Compound	Space group	Method	Plasma frequency [eV]	vF,rms [×10⁵ m/s]	ρ0λ product [×10⁻¹⁶ Ω m²]	Lowest free-carrier plasma energy [eV]	ħω_p (max) [eV]	ρ0λ along the best axis [×10⁻¹⁶ Ω m²]
CuMnSb2Se5	Cmc21	r2SCAN+rVV10	1.32	2.13	69.3	0.65	1.66	44.4
W2CrMn5B2	No. 127	r2SCAN	2.62	2.25	17.8	1.67	3.87	9.24
Sr3PtGe3	No. 12	r2SCAN	2.86	4.87	31.7	1.63	3.75	19.0
SrCu2Al	No. 194	r2SCAN	5.66	7.78	13.0	2.65	6.68	9.66
K3LaTh2Te6	C2/m	r2SCAN+rVV10	2.15	3.34	36.5	1.21	2.51	26.9
FrHgAs	No. 194	r2SCAN+rVV10	0.57	3.41	633	0.07	0.69	429
Ta4CoGe	No. 124	r2SCAN	2.16	2.23	27.1	2.02	2.42	25.8
MnInSn2Se4	P2/m	r2SCAN+rVV10	2.40	4.82	44.7	1.90	2.72	36.0
Eu4Sb2O	I4/mmm	r2SCAN+rVV10	0.49	2.06	454	0.46	0.53	430
Fe4Co2GeSi	No. 115	r2SCAN	5.48	4.39	9.38	5.46	5.49	9.24
Sc4NS3	No. 65	r2SCAN	3.33	4.27	20.0	2.94	3.66	17.1
LaRuP2	No. 11	r2SCAN	2.53	3.42	28.1	1.68	3.23	18.8